Simulation summary

Ti2Rh (I4/mmm) ((100) plane strained biaxially by -1%) was studied in LDA, where its density of states within about 0.2 eV of the Fermi level equals 0.510 states/eV per atom and its mean Fermi velocity equals 3.917 10⁵ m/s.